First-principles data

Formula; Case; Method; Remark; Unit-cell parameter a [angstrom]; Lattice constant c [angstrom]
AlN, layered hexagonal, buckling suppressed by constraint, Hf dopant on 6.25% and compensating V_cation on 2.08% of cation sites; pinned to the wurtzite polymorph's (0001) surface mesh, biaxial in-plane strain of 0%, cation disorder from a single Al44Hf3N48 SQS; DFT-PBEsol; not checked against measurements; 3.147; 4.479